Simulation summary

With r²SCAN+rVV10, we obtain for a-AlSrSiON (32.7 at.% Al, 7.7 at.% Sr, 5 at.% Si, 30 at.% O and 24.5 at.% N) (remark: a learned potential made the glass) a density (d) of 3.338 g/cm3, a Young's modulus (Y) of 144 GPa, an average cation coordination of 4.48, an average bond distance of 2.019 Å and a formation energy per atom of -2.32 eV per atom. With r²SCAN with HSE06's shift, we obtain for a-As-Te-Ge-Sb (31 at.% Te, 17 at.% Ge and 15 at.% Sb, balance As) (remark: a learned potential made the glass) a refractive index n at λ = 1550 nm of 4.582. With r²SCAN with HSE06's shift, we obtain for a-Si0.785C0.215:H (7 at.% H, mass density 2.381 g cm⁻³) (remark: a learned potential made the glass; this method failed a lab check: refractive index) a refractive index n at λ = 633 nm of 3.743. With r2SCAN, we obtain for amorphous titanium zirconium niobium oxide (Ti0.49Zr0.42Nb0.09O2.045) (remark: a learned potential made the glass) a low-frequency dielectric constant of 27.4. With r2SCAN, we obtain for amorphous La55Si45 oxynitride with 22% N (remark: a learned potential made the glass) a low-frequency dielectric constant of 17.1. With r²SCAN+rVV10, we obtain for amorphous hafnium tantalum yttrium silicon oxide (Hf0.54Ta0.25Y0.14Si0.07O2.055) (remark: a learned potential made the glass) a density (d) of 8.136 g/cm3, a Young's modulus (Y) of 130 GPa, an average cation coordination of 6.21, an average bond distance of 2.092 Å and a formation energy per atom of -3.52 eV per atom. Calculations on a-Te-Ge-Si (18 at.% Ge and 12 at.% Si, balance Te) with r2SCAN (remark: a learned potential made the glass) yield a low-frequency dielectric constant of 21.9. With r²SCAN+rVV10, we obtain for amorphous silicon magnesium aluminum oxide (Si0.56Mg0.32Al0.12O1.62) (remark: a learned potential made the glass) a density (d) of 2.686 g/cm3, a Young's modulus (Y) of 87.8 GPa, an average cation coordination of 4.30, an average bond distance of 1.791 Å and a formation energy per atom of -3.00 eV per atom. Calculations on amorphous boron calcium oxide (B0.7Ca0.3O1.35) with r²SCAN with HSE06's shift (remark: a learned potential made the glass) yield a theoretical E_Tauc of 6.68 eV and a refractive index n at λ = 633 nm of 1.616. Calculations on amorphous hafnium zirconium aluminum tantalum oxide (Hf0.35Zr0.29Al0.2Ta0.16O1.98) with r²SCAN+rVV10 (remark: a learned potential made the glass) yield a density (d) of 7.028 g/cm3, a Young's modulus (Y) of 138 GPa, an average cation coordination of 5.99, an average bond distance of 2.050 Å and a formation energy per atom of -3.48 eV per atom. Calculations on amorphous silicon boron aluminum titanium oxide (Si0.57B0.17Al0.14Ti0.12O1.845) with r²SCAN with HSE06's shift (remark: a learned potential made the glass) yield a theoretical E_Tauc of 5.06 eV and a refractive index n at λ = 633 nm of 1.538. With r²SCAN+rVV10, we obtain for amorphous Sb27In19Se54 (remark: a learned potential made the glass) a density (d) of 5.454 g/cm3, a Young's modulus (Y) of 25.0 GPa, an average coordination number of 3.12, an average bond distance of 2.699 Å and a formation energy per atom of -0.323 eV per atom. With r²SCAN with HSE06's shift, we obtain for amorphous Ge32Sb19As11Te38 (remark: a learned potential made the glass) a refractive index n at λ = 1550 nm of 4.875. With r2SCAN, we obtain for Co-B-P-Hf metallic glass (24 at.% B, 11 at.% P and 9 at.% Hf, balance Co) (remark: a learned potential made the glass) a density (d) of 8.847 g/cm3, an average bond distance of 2.422 Å and a formation energy per atom of -0.239 eV per atom. With r²SCAN with HSE06's shift, we obtain for amorphous indium zinc zirconium oxide (In0.5Zn0.44Zr0.06O1.31) (remark: a learned potential made the glass) a refractive index n at λ = 633 nm of 2.131. Calculations on a-As-Se-Sb (35 at.% Se and 26 at.% Sb, balance As) with r²SCAN with HSE06's shift (remark: a learned potential made the glass; this method failed a lab check: Tauc gap, between like materials) yield a theoretical E_Tauc of 0.916 eV. Calculations on amorphous Zr68Nb22B10 with r2SCAN (remark: a learned potential made the glass) yield a density (d) of 6.777 g/cm3, an average coordination number of 12.1, an average bond distance of 3.079 Å and a formation energy per atom of 0.0508 eV per atom. With r²SCAN with HSE06's shift, we obtain for a-(Si0.34Ti0.07Te0.59)O2 (remark: a learned potential made the glass) a theoretical E_Tauc of 3.82 eV and a refractive index n at λ = 633 nm of 1.959. With HSE06, we obtain for amorphous tantalum aluminum magnesium silicon oxide (Ta0.34Al0.3Mg0.19Si0.17O1.83) (remark: a learned potential made the glass) a theoretical gap with tail states of 5.06 eV. With r²SCAN+rVV10, we obtain for amorphous Y54Hf46 oxide (remark: a learned potential made the glass) a density (d) of 7.080 g/cm3, a Young's modulus (Y) of 129 GPa, an average cation coordination of 6.36, an average bond distance of 2.207 Å and a formation energy per atom of -3.81 eV per atom. Calculations on amorphous Sn69Ga31 oxide with r²SCAN with HSE06's shift (remark: a learned potential made the glass) yield a refractive index n at λ = 633 nm of 2.024. Calculations on a-In-Si-Zn-O (cation ratio In:Si:Zn = 86:9:5) with r²SCAN with HSE06's shift (remark: a learned potential made the glass) yield a refractive index n at λ = 633 nm of 2.075. Calculations on a-SiScON (33.1 at.% Si, 4.1 at.% Sc, 44 at.% O and 18.9 at.% N) with r2SCAN (remark: a learned potential made the glass) yield a formation energy per atom of -2.329 eV per atom. With r²SCAN with HSE06's shift, we obtain for a-Ge-Se-As (40 at.% Se and 17 at.% As, balance Ge) (remark: a learned potential made the glass) a refractive index n at λ = 1550 nm of 3.689. Calculations on a-Ta-Hf-O (cation ratio Ta:Hf = 82:18) with r2SCAN (remark: a learned potential made the glass) yield a low-frequency dielectric constant of 18.7. Calculations on amorphous Mg-doped ZnO (22 cation % Mg) with r²SCAN+rVV10 (remark: a learned potential made the glass) yield a density (d) of 4.890 g/cm3, a Young's modulus (Y) of 86.0 GPa, an average cation coordination of 4.06, an average bond distance of 1.976 Å and a formation energy per atom of -1.79 eV per atom. With r2SCAN, we obtain for glassy ZrLaTiSiOx (Zr:La:Ti:Si = 53:26:12:9) (remark: a learned potential made the glass) a low-frequency dielectric constant of 22.2. With r2SCAN, we obtain for amorphous aluminum tantalum titanium oxide (Al0.39Ta0.31Ti0.3O1.96) (remark: a learned potential made the glass) a low-frequency dielectric constant of 16.1. With r2SCAN, we obtain for amorphous zirconium aluminum oxide (Zr0.54Al0.46O1.77) (remark: a learned potential made the glass) a low-frequency dielectric constant of 16.6. With r²SCAN with HSE06's shift, we obtain for a-Sb-Te-Ga-Si (31 at.% Te, 15 at.% Ga and 13 at.% Si, balance Sb) (remark: a learned potential made the glass) a refractive index n at λ = 1550 nm of 4.704. Calculations on amorphous Ge31Sb27Te42 with r²SCAN with HSE06's shift (remark: a learned potential made the glass) yield a refractive index n at λ = 1550 nm of 5.252. With r²SCAN+rVV10, we obtain for amorphous silicon boron aluminum oxide (Si0.58B0.35Al0.07O1.79) (remark: a learned potential made the glass) a density (d) of 2.186 g/cm3, a Young's modulus (Y) of 50.4 GPa, an average cation coordination of 3.65, an average bond distance of 1.555 Å and a formation energy per atom of -2.84 eV per atom.